* Au5 Pr2 Zn5 (space group Pmmm): r2SCAN+rVV10 bulk modulus 113 GPa
* YMg2Ga4 (space group Immm): r²SCAN bulk modulus 66 GPa
* Al1 O4 Ru1 (space group I41md): r²SCAN bulk modulus 237 GPa
* Al1 Ga2 Hf2 (space group Fdd2): r²SCAN bulk modulus 130 GPa
* Hf1 Ta2 Te6 (space group C2/m): r2SCAN+D4 bulk modulus 27 GPa
* As1 Sc2 Te1 (space group R-3m): r2SCAN+rVV10 bulk modulus 81 GPa
* Li1 Rh1 (space group P-6m2): r2SCAN+rVV10 bulk modulus 121 GPa
* KNd2NbO6 (space group C2/m): r²SCAN bulk modulus 109 GPa